Calculated properties

We ran r²SCAN on ordered BeZn0.5Cd0.5Se2 (I-4) and found that its electron effective mass is 0.19 electron masses. We ran GGA-PBEsol on CsRb2InBrCl3 (Pm) and found that its electron effective mass is 0.67 electron masses. When K2TlAsCl6 (R3) is calculated with r²SCAN, the electron effective mass is 0.58 electron masses. We ran r²SCAN+D3(BJ) on SbAsOS2 (Cmc21) and found that its electron effective mass is 0.51 electron masses. When CdZn3S2Se2 (Amm2) is calculated with OFR2, the electron effective mass is 0.13 electron masses. We ran MS-PBEl on AlAuSe2 (R-3m) and found that its electron effective mass is 0.17 electron masses. We ran r²SCAN on Zn2HfTiO6 (R3) (remark: doubtful) and found that its electron effective mass is 3.39 electron masses. When ordered Mg2Si0.5Ge0.5O4 (P3m1) is calculated with HLE17, the electron effective mass is 0.51 electron masses. We ran mTASK on Ca5S4Se (C2/m) (remark: doubtful) and found that its electron effective mass is 0.43 electron masses. When InScZnLi2Se4S (Cm) is calculated with r²SCAN, the electron effective mass is 0.45 electron masses. When BaMgTl2Cl6 (R-3) is calculated with GGA-PBEsol, the electron effective mass is 0.81 electron masses. We ran r²SCAN on Cs3FrBr4Cl4 (Amm2) and found that its electron effective mass is 1.38 electron masses. We ran AK13 on ScGaAl2N4 (P2/m) (remark: doubtful) and found that its electron effective mass is 0.34 electron masses. We ran r²SCAN+D3(BJ) on ordered HgBr1.5I0.5 (Cm) and found that its electron effective mass is 0.41 electron masses. When MgRa2SeO6 (Fm-3m) is calculated with HSE, the electron effective mass is 0.31 electron masses. We ran HSE06+D3(BJ) on TiZr2S3H3I3 (Cm) and found that its electron effective mass is 0.90 electron masses.